MgS₂ (R3̄m, #166), (112̄0) slab, d_slab = 3.9 Å; vdW-DF-cx; electron affinity 3.78 eV
Cd₂ZnTe₃ (P3m1, #156), (112̄0) slab, d_slab = 6.8 Å; HSE06@PBE; electron affinity 3.55 eV